BEEF-vdW on rev-vdW-DF2 geometries run on (100) face of bare copper, ordered monolayer of the phosphonic acid C2H7O3P (R-PO(OH)2 → RPO3H* + ½ H2, R = ethyl), 3.94 × 10¹⁴ molecules/cm², 1 per cell (remark: not checked against measurements) finished: ΔE_rxn per molecule (vs uncoated surface + gas, negative if favourable) = -1.32 eV, substrate work function before coating = 4.73 eV
r2SCAN+rVV10 on rev-vdW-DF2 geometries run on bare m-HfO2(-111) surface, ordered monolayer of the sulfonic acid C12H26O3S (R-SO3H → RSO3* + H*, R = dodecyl, H* on a surface anion), 2.29 × 10¹⁴ molecules/cm², 1 per cell (remark: not checked against measurements) finished: ΔE_rxn per molecule (vs uncoated surface + gas, negative if favourable) = -4.42 eV